With r²SCAN, we obtain for a P-on-Si substitution (P_Si) in β-Si₃N₄ (charge +1, Cs symmetry, atom: the defect's P, with 4 N as neighbours) a single-atom (Einstein) wavenumber (stiffest axis, with all other atoms held) of 641 cm-1, a single-atom (Einstein) wavenumber (middle axis, with all other atoms held) of 631 cm-1 and a single-atom (Einstein) wavenumber (softest axis, with all other atoms held) of 605 cm-1.
Calculations on a Mg-on-Si substitution paired with a N-on-C substitution (Mg_Si–N_C) in 4H-SiC (4H polytype, charge -1, Cs symmetry, atom: the defect's N, with 3 Si and 1 Mg as neighbours) with r²SCAN yield a single-atom (Einstein) wavenumber (stiffest axis, with all other atoms held) of 694 cm-1, a single-atom (Einstein) wavenumber (middle axis, with all other atoms held) of 680 cm-1 and a single-atom (Einstein) wavenumber (softest axis, with all other atoms held) of 569 cm-1.
With RPBE at r2SCAN's lattice, we obtain for Mg on Si's site in diamond cubic Si (Fd-3m) (charge -1, C3v but nearly Td symmetry, atom: the defect's Mg, with 4 Si as neighbours) a single-atom (Einstein) wavenumber (stiffest axis, with all other atoms held, 64-site cell, one k-point) of 301 cm-1.
With r²SCAN, we obtain for a F-on-O substitution paired with a H interstitial defect (F_O–Hᵢ) in monoclinic HfO₂ (charge -2, at a 4-fold site of O, C1 symmetry, atom: the defect's F, with 3 Hf, 1 H and 5 O as neighbours) a single-atom (Einstein) wavenumber (stiffest axis, with all other atoms held) of 487 cm-1, a single-atom (Einstein) wavenumber (middle axis, with all other atoms held) of 351 cm-1 and a single-atom (Einstein) wavenumber (softest axis, with all other atoms held) of 270 cm-1.
Calculations on S on O's site next to interstitial F in α-quartz SiO2 (P3221) (charge 0, C1 symmetry, atom: the defect's F, with 1 Si as neighbours) with RPBE at r2SCAN's lattice yield a single-atom (Einstein) wavenumber (stiffest axis, with all other atoms held) of 671 cm-1.
With r²SCAN, we obtain for a C-on-S substitution paired with a H interstitial defect (C_S–Hᵢ) in tungstenite (WS₂) (#194) (2H polytype, at the measured lattice, charge -1, C3v symmetry, atom: the defect's C, with 1 H and 3 W as neighbours) a single-atom (Einstein) wavenumber (stiffest axis, with all other atoms held) of 1070 cm-1, a single-atom (Einstein) wavenumber (middle axis, with all other atoms held) of 608 cm-1 and a single-atom (Einstein) wavenumber (softest axis, with all other atoms held) of 605 cm-1.
Calculations on a Ca-on-Ga substitution paired with a H interstitial defect (Ca_Ga–Hᵢ) in wurtzite GaN (#186) (charge 0, Cs symmetry, atom: the defect's H, with 1 N as neighbours) with r²SCAN yield a single-atom (Einstein) wavenumber (stiffest axis, with all other atoms held) of 3310 cm-1, a single-atom (Einstein) wavenumber (middle axis, with all other atoms held) of 1065 cm-1 and a single-atom (Einstein) wavenumber (softest axis, with all other atoms held) of 1018 cm-1.
Calculations on a Ga-on-In substitution paired with interstitial O (Ga_In–Oᵢ) in bixbyite In₂O₃ (#206) (charge 0, C1 symmetry, atom: the defect's O, with 1 O, 1 Ga and 1 In as neighbours) with r²SCAN yield a single-atom (Einstein) wavenumber (stiffest axis, with all other atoms held) of 693 cm-1, a single-atom (Einstein) wavenumber (middle axis, with all other atoms held) of 495 cm-1 and a single-atom (Einstein) wavenumber (softest axis, with all other atoms held) of 220 cm-1.